Calculated properties

We ran DLPNO-CCSD(T)/CBS//B3LYP-D4 plus ωB97M-V/SMD solvation on the NH3-assisted H2O2 oxidation of the Si-Si bond of the Si model cluster SiF3-SiH3 in aqueous solution (3 further explicit waters, etchant at 1 mol/L, its parts already together, multistep oxidation) (remark: this method missed its lab check) and found that its G_rel of the reactant complex (RC) at 25 °C, with the infinitely separated reactants set to zero is 33.1 kJ mol⁻¹, its ΔG_TS1 relative to the sum of the isolated reactants (Si–O bond making, T = 25 °C) is 40.6 kJ mol⁻¹, its ΔG of the first intermediate (adduct) vs. separated reactants at 25 °C is 39.8 kJ mol⁻¹, its second-intermediate free energy referenced to the free reactants (adduct, 25 °C) is -12.8 kJ mol⁻¹, its Gibbs energy of the third transition state relative to the separated reactants (Si-O forming, Si-Si breaking, O-O breaking and H transfer, 25 °C) is 11.9 kJ mol⁻¹ and its product-complex free energy at 25 °C, referenced to the free reactants is -576.8 kJ mol⁻¹.
We ran ωB97M-V/C-PCM//B3LYP-D4 on the aqueous oxidation of the Si-B bond of SiH2(OH)-BH3⁻ (a cluster model of boron-doped silicon) by peracetic acid with HF (3 further explicit waters, etchant at 1 mol/L, its parts already together, one-step oxidation) (remark: this method missed its lab check) and found that its G_rel of the reactant complex (RC) at 25 °C, with the infinitely separated reactants set to zero is 12.4 kJ mol⁻¹, its free-energy barrier from the separated reactants for formation of the Si–O and B–O bonds with cleavage of the Si–B and O–O bonds at 25 °C is 94.1 kJ mol⁻¹ and its product-complex free energy at 25 °C, referenced to the free reactants is -485.5 kJ mol⁻¹.
We ran PBE0-D3(BJ)/SMD//B3LYP-D4 on aqueous W-O scission with HF2⁻ as the etching species (WO2(OH)-OWO2OH cluster for WO3) (4 further explicit waters, etchant at 1 mol/L, a path on which the metal first binds the new group) (remark: this method missed its lab check; includes the metal's uptake of water; the metal may hold too few waters; forms with a further bridge, which can be much lower, were left out) and found that its G_rel of the reactant complex (RC) at 25 °C, with the infinitely separated reactants set to zero is -46.3 kJ mol⁻¹, its ΔG‡(TS1) vs. separated reactants (W–F formation + H transfer, 25 °C) is -33.7 kJ mol⁻¹, its free energy of intermediate 1 (bond not yet cleaved, new ligand other than water bound to the metal) at 25 °C with respect to the separated reactants is -67.2 kJ mol⁻¹, its ΔG‡(TS2) with respect to the separated reactants for W–F bond formation at 25 °C is -49.3 kJ mol⁻¹, its relative free energy of the bond-intact second intermediate bearing a new non-aqua ligand on the metal (25 °C, sum of isolated reactants set to zero) is -87.5 kJ mol⁻¹ and its free energy of the H-transfer transition state TS3 relative to the isolated reactants at 25 °C is -52.7 kJ mol⁻¹.
When the oxidation of the Si-Ge bond in the SiGe cluster model SiF3-Ge(GeH3)3 by aqueous peracetic acid (3 further explicit waters, etchant at 1 mol/L, multistep oxidation) is calculated with r2SCAN-D4/SMD//B3LYP-D4 (remark: this method missed its lab check), the G_rel of the reactant complex (RC) at 25 °C, with the infinitely separated reactants set to zero is 25.8 kJ mol⁻¹, the ΔG‡(TS1) vs. separated reactants (Si–O formation + H transfer, 25 °C) is 30.9 kJ mol⁻¹, the ΔG of the first intermediate (adduct) vs. separated reactants at 25 °C is 14.3 kJ mol⁻¹, the ΔG‡(TS2) with respect to the separated reactants for Si–O bond formation at 25 °C is 43.0 kJ mol⁻¹, the second-intermediate free energy referenced to the free reactants (adduct, 25 °C) is 10.4 kJ mol⁻¹ and the Gibbs energy of the third transition state relative to the separated reactants (Ge-O forms, Si-Ge breaks and O-O breaks, 25 °C) is 3.4 kJ/mol.